rhombohedral Ag₅Fe₃F₁₄ [R-3m, rhombohedral], transition: Néel
functional: HSE06 fit to orders
HSE06 Weiss constant from a fit to ordered spin states: -286 K
measured: Ag5Fe3F14 (phase not stated): Curie-Weiss temperature = -172 K (powder)

orthorhombic ZnCoFe₂V₂O₁₀ [Pmn2₁, orthorhombic], transition: Néel
functional: HSE06 fit to orders
HSE06 Weiss constant from a fit to ordered spin states: -234 K

orthorhombic cobalt(II) pyrovanadate [Fdd2, orthorhombic], transition: Néel
functional: HSE06 fit to orders
HSE06 Weiss constant from a fit to ordered spin states: 23 K

cubic Mn₃O₂(OH)₂ [I2₁3, cubic], transition: either
functional: HSE06 fit to orders
HSE06 Weiss constant from a fit to ordered spin states: -559 K

MnCrBO4 [Pnma], transition: Néel
functional: HSE06 fit to orders
HSE06 Weiss constant from a fit to ordered spin states: -315 K

cubic Fe₃CrO₆ [Ia-3, cubic], transition: Néel
functional: HSE06 fit to orders
HSE06 Weiss constant from a fit to ordered spin states: -499 K

monoclinic NFO [C2/m, monoclinic], transition: Curie
functional: HSE06 fit to orders
HSE06 Weiss constant from a fit to ordered spin states: -893 K

orthorhombic CoFeVO₅ [Pnma, orthorhombic], transition: Curie
functional: HSE06 fit to orders
HSE06 Weiss constant from a fit to ordered spin states: -299 K

monoclinic rubidium ferrite [P2₁, monoclinic], transition: Néel
functional: HSE06 fit to orders
HSE06 Weiss constant from a fit to ordered spin states: -1317 K

triclinic Ca₅MgFe₄(CO₂)₂(CO₃)₁₂ [P-1, triclinic], transition: either
functional: HSE06 fit to orders
HSE06 Weiss constant from a fit to ordered spin states: -56 K

cubic Cu₆ThO₈ [Fm-3m, cubic], transition: Néel
functional: HSE06 fit to orders
HSE06 Weiss constant from a fit to ordered spin states: -196 K

orthorhombic Sr₂IrO₅ [Pnma, orthorhombic], transition: Néel
functional: HSE06 fit to orders
remark: from a doubtful fit
HSE06 Weiss constant from a fit to ordered spin states: -131 K

trigonal Mn ferrite [P3m1, trigonal], transition: Néel
functional: HSE06 fit to orders
HSE06 Weiss constant from a fit to ordered spin states: -1536 K
measured: MnFe2O4 (spinel, Fd-3m): Curie-Weiss temperature = 580 K (polycrystal, magnetic susceptibility)

rhombohedral Mg₄VO₅ [R-3m, rhombohedral], transition: Néel
functional: HSE06 fit to orders
HSE06 Weiss constant from a fit to ordered spin states: -1860 K

hexagonal Cu₅FeRh₆O₁₃ [P-6m2, hexagonal], transition: Néel
functional: HSE06 fit to orders
HSE06 Weiss constant from a fit to ordered spin states: -1923 K

cubic MnMo₂O₄ [Fd-3m, cubic], transition: Néel
functional: HSE06 fit to orders
HSE06 Weiss constant from a fit to ordered spin states: -1040 K

monoclinic Fe₃Mo₂F₁₅ [C2/m, monoclinic], transition: Néel
functional: HSE06 fit to orders
HSE06 Weiss constant from a fit to ordered spin states: -405 K

hexagonal Zn₄FeScO₇ [P6₃/mmc, hexagonal], transition: Néel
functional: HSE06 fit to orders
HSE06 Weiss constant from a fit to ordered spin states: -1241 K

tetragonal copper(II) oxide [P4₂/mmc, tetragonal], transition: Néel
functional: HSE06 fit to orders
HSE06 Weiss constant from a fit to ordered spin states: -86 K

Zn3Mn5O8 [I-43m], transition: Curie
functional: HSE06 fit to orders
HSE06 Weiss constant from a fit to ordered spin states: -813 K

rhombohedral MgVO₂ [R-3m, rhombohedral], transition: Néel
functional: HSE06 fit to orders
HSE06 Weiss constant from a fit to ordered spin states: -1740 K

bixbyite titanium sesquioxide, transition: Curie
functional: HSE06 fit to orders
HSE06 Weiss constant from a fit to ordered spin states: 19 K

hexagonal Cu₃FeRh₄O₉ [P-6m2, hexagonal], transition: Néel
functional: HSE06 fit to orders
HSE06 Weiss constant from a fit to ordered spin states: -1822 K

monoclinic BiTiOsO₆ [P2₁, monoclinic], transition: Néel
functional: HSE06 fit to orders
HSE06 Weiss constant from a fit to ordered spin states: -293 K